DFT results

La3Cu2Li4 (#12) by r²SCAN → average volume per atom 25 Å³ per atom
MgZr3Ir2NiIn2 (#38) by r²SCAN → K0 142 GPa